DFT results

AlIr₂Mg₂ [Immm] was studied in GGA-PBEsol, where its electron-phonon resistivity at 300 K equals 12 micro-ohm cm.